DFT results

formula & space group & case & method & median free path (heat carriers) [nm] & median speed (heat carriers) [km/s] & median lifetime (heat carriers) [ps] \\
\hline
MgVO5As & P2_12_12_1, orthorhombic & at 300 K & r2SCAN & 3.9 & 2.1 & 2.0 \\
ilmenite-type MnNiO3 & R-3, rhombohedral & at 300 K & r²SCAN+U & 97 & 4.2 & 19 \\